Simulation summary

We ran r2SCAN+rVV10 on MgCdSi2As4 (I-4) and found that its K0 is 69 GPa. When Mg2Pt3In (Cmmm) is calculated with r2SCAN+rVV10, the K0 is 157 GPa. When NaGeSbO5 (C2/c) is calculated with r2SCAN+rVV10, the K0 is 107 GPa. When MnCo5Ga2 (P4/mmm) is calculated with DFT (r2SCAN), the K0 is 183 GPa. We ran DFT (r2SCAN) on Mn9Co8Al18Ge (C2/m) and found that its K0 is 108 GPa. We ran r2SCAN+rVV10 on ScOsB2 (Pnma) and found that its K0 is 245 GPa. We ran DFT (r2SCAN) on Ba2GaSnN (P21/m) and found that its K0 is 40 GPa. When Mg5TeS4 (I4/mmm) is calculated with DFT (r2SCAN), the K0 is 68 GPa. When ScInSe3 (Cmc2_1) is calculated with r2SCAN+rVV10, the K0 is 34 GPa. We ran DFT (r2SCAN) on Sr3MgGeN4 (Pnna) and found that its K0 is 80 GPa. When YHf2N3 (P-3m1) is calculated with DFT (PBEsol), the K0 is 244 GPa. When Cu3VTe2Se2 (Cmm2) is calculated with r2SCAN+rVV10, the K0 is 40 GPa. When SrInP (Pnma) is calculated with DFT (r2SCAN), the K0 is 46 GPa. We ran r2SCAN+rVV10 on Mg2CdZnO4 (I-42m) and found that its K0 is 128 GPa. When Pd4GeAs (Pnma) is calculated with DFT (r2SCAN), the K0 is 155 GPa. When CsZnF4 (P4/mmm) is calculated with DFT (r2SCAN), the K0 is 50 GPa. We ran DFT (r2SCAN) on ZnBe2S3 (Cc) and found that its K0 is 90 GPa. When W2NCl9 (P21/c) is calculated with r2SCAN+rVV10, the K0 is 12 GPa. We ran r2SCAN+rVV10 on Pb23Sn8VTe32 (Cm) and found that its K0 is 39 GPa. When RbPtSi (Cmce) is calculated with DFT (r2SCAN), the K0 is 49 GPa. When AlAs3O6 (Cc) is calculated with r2SCAN+rVV10, the K0 is 26 GPa. When Ac3Rh2 (R-3c) is calculated with DFT (r2SCAN), the K0 is 44 GPa. When RuIn3 (P4_2/mnm) is calculated with DFT (r2SCAN), the K0 is 94 GPa. We ran r2SCAN+rVV10 on PbY5Te4 (I4/m) and found that its K0 is 65 GPa. We ran DFT (r2SCAN) on TaCoB2 (Pnma) and found that its K0 is 314 GPa. When YCo2Ge2 (I4/mmm) is calculated with DFT (r2SCAN), the K0 is 123 GPa. We ran DFT (r2SCAN) on GeV16Si7O56 (R-3) and found that its K0 is 66 GPa. When La2CoSn4 (Amm2) is calculated with DFT (r2SCAN), the K0 is 59 GPa. We ran DFT (r2SCAN) on TmPdGa5 (P4/mmm) and found that its K0 is 89 GPa. When Cs2MnO4 (Pnma) is calculated with r2SCAN+U, the K0 is 26 GPa. We ran DFT (r2SCAN) on GdMg3Ni8 (R3m) and found that its K0 is 134 GPa. When Cs8CoAu8I16Br7 (P1) is calculated with r2SCAN+rVV10, the K0 is 14 GPa.